With r²SCAN ΔSCF, we obtain for a Ga atom (neighbours O at 1.82, 1.83 and 1.91 Å; H at 1.60 Å; nearest metal Zn at 2.97 Å; 1.6 Å from the defect) at interstitial H (charge -1; as H on metal; nearest metals Ga at 1.6 Å, Zn at 2.0 Å, Zn at 2.1 Å, Zn at 3.2 Å and Zn at 3.3 Å) in amorphous phase of In-Ga-Zn-O with 1:3:6 cation stoichiometry (remark: not checked against measurements; a learned potential made the glass; usually not the lowest form at this charge; without the cell's charged background, about 0.2 eV higher per unit of positive charge) a core-level Ga 2p binding-energy shift (relative to its element's mean in the defect-free film) of -0.14 eV.

With r²SCAN+rVV10, we obtain for the reaction O-H* + O-W(NtBu)2(NMe2)* → (O)2W(NtBu)2* + HNMe2 (later ligand exchange; following O-H* + W(NtBu)2(NMe2)2 → O-W(NtBu)2(NMe2)* + HNMe2; the grafted W is bonded to one O and one OH of the surface) on amorphous InGaZnO4 with 6.9 OH per nm² (1.16 nm² cell) (remark: one patch of a glass that a learned potential made) a zero-point correction to the activation barrier of -0.11 eV and a zero-point correction to the reaction energy (to the separated products) of -0.05 eV.

Calculations on a Zn atom (neighbours O at 1.95, 2.03 and 2.04 Å; H at 1.73 Å; nearest metal Zn at 2.81 Å; 1.73 Å from the defect) at an O vacancy holding one H (charge 0; as H on metal; the missing O was bonded to 1 In and 2 Zn; nearest metals Zn at 1.8 Å, Zn at 1.8 Å, In at 2.6 Å, Ga at 3.3 Å and Ga at 3.7 Å) in amorphous phase of In-Ga-Zn-O with 1:2:1 cation stoichiometry with LAK on r²SCAN geometries (remark: not checked against measurements; a learned potential made the glass; the isotropic part lacks core polarization; this form is never the stable one in HSE06) yield an isotropic ⁶⁷Zn hyperfine coupling of -11.9 MHz, a principal ⁶⁷Zn hyperfine value (smallest in size) of -9.8 MHz, a principal ⁶⁷Zn hyperfine value (middle in size) of -12.3 MHz and a principal ⁶⁷Zn hyperfine value (largest in size) of -13.5 MHz.

Calculations on Ti$_2$SnC MAX phase (J ∥ [11-20] on (0001), single crystal, Fuchs-Sondheimer-type diffuse surfaces with p = 0) with r²SCAN + a Boltzmann size-effect model (remark: not checked against measurements; its bulk resistivity comes from a calculation that missed its lab check) yield a thin-film resistivity at 295 K (5 nm thick) of 15.3 μΩ cm, a thin-film resistivity at 295 K (10 nm thick) of 13.2 μΩ cm and a thin-film resistivity at 295 K (20 nm thick) of 12.0 μΩ cm.

With ωB97M-V//ωB97X-D3(BJ), we obtain for the gas-phase dissociation BiOCl → BiO + Cl (remark: not checked against measurements) a bond dissociation energy at 0 K of 2.87 eV.

With harmonic transition-state theory on optB88-vdW//rev-vdW-DF2, we obtain for Ta(NH)I* → TaNI* + H* on the N-terminated ε-TaN(10-11) surface (remark: the same calculation in rev-vdW-DF2 missed its lab check on barriers) a log10 of the forward rate constant in s⁻¹ (200 °C) of 4.9, a log10 of the forward rate constant in s⁻¹ (300 °C) of 6.3, a log10 of the forward rate constant in s⁻¹ (400 °C) of 7.3 and a log10 of the backward rate constant in s⁻¹ (300 °C, per site at unit coverages) of 0.0.

With transition-state theory on r²SCAN+rVV10, we obtain for bis(cyclopentadienyl)cobalt adsorbed on a full inhibitor layer of butanethiol (bound by BuSH → C4H9S* + ½ H2; 6.1 per nm²), less one molecule per cell, on pristine Cu(111) (1.48 nm² supercell) (remark: not checked against measurements; with estimated vibrations) a Arrhenius activation energy of molecular desorption (250 °C) of 0.50 eV, a log10 of the prefactor of molecular desorption in s⁻¹ (250 °C) of 16.5, a log10 of the rate constant of molecular desorption in s⁻¹ (150 °C) of 10.4, a log10 of the rate constant of molecular desorption in s⁻¹ (250 °C) of 11.6 and a log10 of the rate constant of molecular desorption in s⁻¹ (350 °C) of 12.4.

Calculations on Si–C bond cleavage by aqueous OH⁻ in the low-k organosilicate cluster model Si(OSiH$_3$)$_3$-CH$_3$ (plus 3 explicit H2O, etchant conc. 1 M, proceeding associatively) with B3LYP-D4/C-PCM (remark: this method missed its lab check; B3LYP-D4 and ωB97M-V disagree, so the saddle may be misplaced) yield a Gibbs energy rise at 25 °C (between the two points that set ωB97M-V's barrier) of 164.4 kJ/mol.

With r2SCAN meta-GGA, we obtain for an In atom (bonded to 5 O; to 6 O without the defect; 2.82 Å from the defect) at an O vacancy (charge +2; the missing O was bonded to 1 In and 2 Ga; nearest metals Ga at 1.7 Å, Ga at 2.1 Å, In at 2.8 Å, Zn at 3.0 Å and Ga at 3.4 Å) in amorphous In-Ga-Zn oxide (In:Ga:Zn = 1:4:1) (remark: such values missed their lab check, which had only other elements; a learned potential made the glass) a quadrupole coupling C_Q of ¹¹⁵In of -261 MHz and a field-gradient asymmetry η of 0.33.

With r2SCAN meta-GGA, we obtain for Rh on Si's site in Si2ON2 (Cmc21) a distance from the Rh atom to its nearest neighbour, N (charge -4) of 2.09 Å and a displacement of the Rh atom from the lattice site (charge -4) of 0.73 Å.

With PBEsol on HSE06 geometries, we obtain for an oxygen vacancy ($\mathrm{V_{O}}$) in baddeleyite-type HfO$_2$ (charge -2, spin 1, on the O site with 4 Hf at a mean 2.20 Å, about C1 symmetry, nucleus: Hf with 6 O at 2.10 to 2.26 Å, with the most spin) (remark: the ground state is unsure) a net spin on the atom (in its Voronoi cell) of 0.334 electrons.

With rev-vdW-DF2//r²SCAN+rVV10, we obtain for the reaction Mo(PhEt)2 → C16H19Mo* + H* (by C-H scission; Mo(PhEt)2 = bis(ethylbenzene)molybdenum) on pristine Pt(111) (1.07 nm² supercell) (remark: not checked against measurements; a structure isn't fully relaxed; its electronic state is in doubt) a reaction energy (from the separated reactants to the adsorbed products, with the surface annealed) of -2.86 eV.

Calculations on the reaction H(g) → H(surface) on initially bare Rh(111), after adsorbing 8.0 H per nm² (0.75 nm² cell) with rev-vdW-DF2//r²SCAN+rVV10 (remark: r2SCAN+rVV10 missed its lab check; its electronic state is in doubt; r2SCAN+rVV10's magnetism here may be an artefact) yield a mean reaction energy (from zero up to this coverage) of -2.94 eV.

Calculations on the reaction SiHOH* → OH* + SiH* on Mo(111) with r²SCAN+rVV10//rev-vdW-DF2 (remark: not checked against measurements) yield a reaction energy (each species adsorbed separately) of -0.32 eV.

Calculations on diffusion of the Ge interstitial or interstitialcy along the Σ7 (321)[-111] symmetric tilt grain boundary in diamond-cubic Si (charge 0) with DFT (PBEsol) (remark: not checked against measurements) yield a migration barrier (along [-111]) of 1.50 eV, a migration barrier (along [1-45]) of 1.50 eV, a migration barrier in the easiest direction minus the bulk's of 0.99 eV and a migration barrier in the easiest direction minus the bulk's, plus the segregation energy of -1.09 eV.

Calculations on an O atom (neighbours Ga at 1.83 Å (which has 3 O), In at 2.13 Å (5 O), In at 2.31 Å (5 O); 2.75 Å from the defect) at an O vacancy (charge +1; the missing O was bonded to 1 Ga and 2 Zn; nearest metals Ga at 1.8 Å, Zn at 2.0 Å, Zn at 2.2 Å, In at 2.9 Å and Ga at 3.4 Å) in amorphous phase of In-Ga-Zn-O with 5:1:3 cation stoichiometry with r2SCAN meta-GGA (remark: a learned potential made the glass; this form is never the stable one in HSE06) yield a net s spin on the atom (in its PAW sphere) of 0.003 electrons and a net p spin on the atom (in its PAW sphere) of 0.054 electrons.